Simulation summary

A film with its surfaces parallel to the (110) planes of InAs (roughly 9 angstroms thick) was studied in PBE+D3(BJ), where its EA equals 4.0 eV.